DFT results

Task: estimate the r²SCAN+rVV10 result for PdKCsI$_{2}$Cl$_{2}$ in P2/m, #10 (remark: doubtful: it includes the strain energy of another functional's geometry).
Answer: alloy formation enthalpy from the Pmmm parent compounds CsKPdCl$_{4}$ and CsKPdI$_{4}$ -6.684 meV per atom